HSE06@PBE predicts that CaCl2 (space group Fm-3m) (+1.12% shear strain between [110] and [001]) has a calculated band gap Eg of 6.41 eV. Experiment gives unstrained CaCl2 (Pnnm) a band gap of 10.5 eV (single crystal, XPS and quantum yield).